According to PBEsol ΔSCF on r2SCAN+rVV10 geometries, a surface O atom (bonded to 3 Hf, and to Si of the adsorbate; 1.4 Å below the adsorbate-free surface's top heavy atom) beside intact adsorbed SiH3(NMe2) on HfO2(-111) (monoclinic, hydroxylated, 2.3 terminal OH nm⁻² + 2.3 bridging OH nm⁻²) (adsorbed at a surface density of 0.76 × 10¹⁴ per cm²) (remark: its lab check passed, but had no case like this) has a core-level O 1s binding energy (from the vacuum level of the adsorbate-free surface, calibrated to one measured line) of 535.81 eV and a core-level O 1s binding-energy shift (relative to the substrate's own line) of 0.47 eV.